First-principles data

Crystal, Space group, Theory, Formation enthalpy [eV atom⁻¹]
HfTiAs2Br2, Pm, MACE-MPA-0+D3(BJ) (machine-learned potential), -0.90